Calculated properties

a-Ta-Hf-Lu-O (cation ratio Ta:Hf:Lu = 73:21:6) was studied in r2SCAN+rVV10 (remark: a learned potential made the glass), where its material density equals 7.755 g/cm³, its E equals 95.000 GPa, its cation coordination number (mean) equals 5.797, its mean bond distance equals 2.012 Å and its energy of formation from the elements equals -3.184 eV per atom.
a-Si28.6Sr15.4O23N33.1 was studied in r2SCAN+rVV10 (remark: a learned potential made the glass), where its material density equals 3.565 g/cm³, its E equals 111.401 GPa, its cation coordination number (mean) equals 4.917, its mean bond distance equals 2.160 Å and its energy of formation from the elements equals -1.992 eV per atom.
Within r2SCAN+rVV10, a-La-Sc-Ti-Zr-O (cation ratio La:Sc:Ti:Zr = 35:26:23:16) (remark: a learned potential made the glass) is found to have a Cahill-Watson-Pohl minimum thermal conductivity at room temperature of 0.95 W m-1 K-1, a Cahill-Pohl minimum thermal conductivity at high temperature of 1.1 W m-1 K-1, a P-wave velocity V_P of 5.51 km/s and a transverse sound speed c_T of 2.78 km/s.
Within r2SCAN+rVV10, a-(Hf0.64Si0.22Zr0.14)O2 (remark: a learned potential made the glass; this method failed its lab check; its conductivities tend to be low) is found to have a κ_AF(600 K) of 0.893 W m-1 K-1.
Within r2SCAN+rVV10, a-(Zr0.79Si0.21)O2 (remark: a learned potential made the glass) is found to have a material density of 4.884 g/cm³, an E of 120.077 GPa, a cation coordination number (mean) of 5.930, a mean bond distance of 2.063 Å and an energy of formation from the elements of -3.494 eV per atom.
an amorphous solid of 64.0% SiO2, 36.0% Li2O by moles was studied in r2SCAN+rVV10 (remark: a learned potential made the glass; this method failed its lab check; its conductivities tend to be low), where its κ_AF(100 K) equals 0.468 W m-1 K-1, its κ_AF(150 K) equals 0.683 W m-1 K-1, its κ_AF(200 K) equals 0.837 W m-1 K-1, its κ_AF(250 K) equals 0.947 W m-1 K-1, its κ_AF(400 K) equals 1.13 W m-1 K-1 and its κ_AF(500 K) equals 1.20 W m-1 K-1.
Within r2SCAN meta-GGA, amorphous tungsten-titanium-aluminum alloy (68 at.% W, 17 at.% Ti and 15 at.% Al) (remark: a learned potential made the glass; some cells are partly ordered) is found to have a vibrational specific heat (harmonic, T = 500 K) of 0.177 kJ/(kg K) and a vibrational specific heat (harmonic, T = 600 K) of 0.178 kJ/(kg K).
Holes trapped by the film itself in amorphous In2O3 (mean over sites) was studied in HSE06 hybrid DFT (remark: this method missed its lab check; a learned potential made the glass; only 1 of 6 sites gave a value), where its vertical (Franck–Condon) +1 → +2 transition level above the VBM equals -0.46 eV and its vertical trap depth below the conduction band edge for q = +1 → +2 equals 2.66 eV.
Within r2SCAN+rVV10, amorphous Sn64Ga27Mg9 oxide (remark: a learned potential made the glass; this method failed its lab check; its conductivities tend to be low) is found to have an Allen-Feldman thermal conductivity at room temperature of 0.825 W m-1 K-1 and a D_th at room temperature of 0.330 mm²/s.
Within HSE06 hybrid DFT, a substitutional indium impurity at the aluminum site in a-Al2HfO5 (mean over sites) (remark: this method missed its lab check; a learned potential made the glass) is found to have a vertical (Franck–Condon) -1 → 0 transition level above the VBM of 2.70 eV, a vertical trap depth below the conduction band edge for q = -1 → 0 of 3.03 eV, a vertical (Franck–Condon) -1 → -2 transition level above the VBM of 5.55 eV, a vertical trap depth below the conduction band edge for q = -1 → -2 of 0.18 eV, a vertical (Franck–Condon) -2 → -1 transition level above the VBM of 2.29 eV and a vertical trap depth below the conduction band edge for q = -2 → -1 of 3.44 eV.
amorphous Hf61Zr23Sr16 oxide was studied in r2SCAN+rVV10 (remark: a learned potential made the glass), where its material density equals 7.704 g/cm³, its E equals 122.244 GPa, its cation coordination number (mean) equals 6.486, its mean bond distance equals 2.195 Å and its energy of formation from the elements equals -3.672 eV per atom.
Zinc at an interstitial site in a-SiO2 was studied in HSE06 hybrid DFT (remark: this method failed its lab check; a learned potential made the glass; HSE06 spreads holes too much in silica), where its site-to-site standard deviation of the ε(+2/+1) transition level relative to the valence band maximum equals 0.33 eV and its site-to-site standard deviation of the ε(+1/0) transition level relative to the valence band maximum equals 0.21 eV.